hexagonal GaN (P63mc) with Be substituting for 6.25% of the Ga atoms (2.7×10²¹ cm⁻³) (regularly spaced neutral dopants, constrained to the pristine r2SCAN cell, no SO coupling) was studied in HSE06 on r2SCAN geometries (remark: this method missed its lab check), where its optical effective mass along c of the undoped host in the rigid-band approximation at the same hole concentration equals 1.32 m0 and its optical effective mass perpendicular to the c axis of the undoped host in the rigid-band approximation at the same hole concentration equals 1.37 m0. Within LAK on r2SCAN geometries, InGaZnO4 (R3m) with [Si_In] = 7.7×10²⁰ cm⁻³ (6.25% of all In sites) (Ga and Zn ordered into separate layers, periodic impurities in the neutral charge state, lattice vectors from r2SCAN before doping, SOC off) (remark: the same calculation in HSE06 missed its lab check) is found to have an optical effective mass along the c axis (undoped host, rigid bands, same electron concentration) of 0.400 m0 and a basal-plane (⊥ c) electron conductivity mass of the pristine host under equivalent rigid-band n-type doping of 0.391 m0. Within r²SCAN, hexagonal GaN (P63mc) with S substituting for 2.78% of the N atoms (1.2×10²¹ cm⁻³) (regularly spaced neutral dopants, constrained to the pristine r2SCAN cell, no SO coupling) (remark: the same calculation in HSE06 missed its lab check) is found to have an optical effective mass along the c axis (undoped host, rigid bands, same electron concentration) of 0.429 m0 and a basal-plane (⊥ c) electron conductivity mass of the pristine host under equivalent rigid-band n-type doping of 0.482 m0. Si3Ge:Ga (P-4m2, 12.5% of Ge sites, [Ga] = 1.5×10²¹ cm⁻³) (long-range-ordered alloy, regularly spaced neutral dopants, constrained to the pristine r2SCAN cell, no SO coupling) was studied in r²SCAN (remark: the same calculation in HSE06 missed its lab check), where its optical effective mass along c of the undoped host in the rigid-band approximation at the same hole concentration equals 0.374 m0 and its optical effective mass perpendicular to the c axis of the undoped host in the rigid-band approximation at the same hole concentration equals 0.373 m0. 4H-SiC (P63mc) with Sb on 2.78% of the C sites (1.3×10²¹ cm⁻³) (periodic array of neutral dopants, site beside 4 Si (hexagonal), at the undoped r2SCAN lattice, site symmetry 3m, no spin-orbit coupling) was studied in HSE06 on r2SCAN geometries (remark: this method missed its lab check; another form is close in energy, and other methods may prefer it), where its optical effective mass along the c axis (undoped host, rigid bands, same electron concentration) equals 0.695 m0 and its basal-plane (⊥ c) electron conductivity mass of the pristine host under equivalent rigid-band n-type doping equals 0.365 m0. 2H-WS2 (P63/mmc) with As on 2.08% of the S sites (7.7×10²⁰ cm⁻³) (bulk layered crystal, periodic array of neutral dopants, at the undoped r2SCAN+rVV10 lattice, no spin-orbit coupling) was studied in HSE06 on r2SCAN+rVV10 geometries (remark: this method missed its lab check), where its optical effective mass along c of the undoped host in the rigid-band approximation at the same hole concentration equals 0.889 m0 and its optical effective mass perpendicular to the c axis of the undoped host in the rigid-band approximation at the same hole concentration equals 0.682 m0. Within HSE06 on r2SCAN geometries, Sb-doped 4H-SiC (P6₃mc, 1.56% of C sites substituted, 7.6×10²⁰ cm⁻³) (neutral dopant in a periodic supercell, hexagonal site with 4 Si neighbors, undoped r2SCAN lattice parameters, 3m site symmetry, without SOC) (remark: this method missed its lab check; another form is close in energy, and other methods may prefer it) is found to have an optical effective mass along the c axis (undoped host, rigid bands, same electron concentration) of 0.559 m0 and a basal-plane (⊥ c) electron conductivity mass of the pristine host under equivalent rigid-band n-type doping of 0.364 m0. R3m InGaZnO4 with 11.1% of the Ga atoms replaced by Si (1.4×10²¹ cm⁻³) (Ga and Zn ordered into separate layers, periodic impurities in the neutral charge state, lattice vectors from r2SCAN before doping, SOC off) was studied in LAK on r2SCAN geometries (remark: the same calculation in HSE06 missed its lab check), where its optical effective mass along the c axis (undoped host, rigid bands, same electron concentration) equals 0.518 m0 and its basal-plane (⊥ c) electron conductivity mass of the pristine host under equivalent rigid-band n-type doping equals 0.444 m0.